DFT results

Li$_{6}$Nb$_{4}$Mn$_{5}$H$_{30}$ [I$\bar{4}$, tetragonal] by r2SCAN -> density 4.02 g/cm³, energy above competing phases 9 meV/atom, cohesive energy 2.92 eV/atom, states at Fermi level 0.08 per eV per atom
chromium(VI) oxide [Ama2, orthorhombic] by r2SCAN+U+rVV10 -> density 3.02 g/cm³, energy above competing phases 114 meV/atom [measured: density 2.81 g/cm³ (orthorhombic)]
AlV$_{2}$O$_{4}$ [I4$_{1}$/amd, tetragonal] by r2SCAN+U -> density 4.53 g/cm³, energy above competing phases -47 meV/atom
AlSnTaO6 [P321] by r2SCAN+rVV10 -> density 7.32 g/cm³, energy above competing phases 73 meV/atom, cohesive energy 6.38 eV/atom
Fe2HfO5 [Cmcm] by r2SCAN -> density 6.28 g/cm³, energy above competing phases 81 meV/atom, cohesive energy 6.14 eV/atom
SrBi$_{5}$O$_{9}$ [P1, triclinic] by r2SCAN+rVV10 -> density 8.33 g/cm³, energy above competing phases 95 meV/atom, cohesive energy 4.18 eV/atom
cubic molybdenum monocarbide [Fm$\bar{3}$m, cubic] by r2SCAN -> density 8.65 g/cm³, energy above competing phases 319 meV/atom, cohesive energy 6.46 eV/atom, states at Fermi level 0.58 per eV per atom [measured: density 9.15 g/cm³ (fcc)]
La$_{2}$Yb$_{2}$Te$_{5}$ [P$\bar{4}$m2, tetragonal] by r2SCAN+rVV10 -> density 6.93 g/cm³, energy above competing phases 37 meV/atom, cohesive energy 4.66 eV/atom, states at Fermi level 0.71 per eV per atom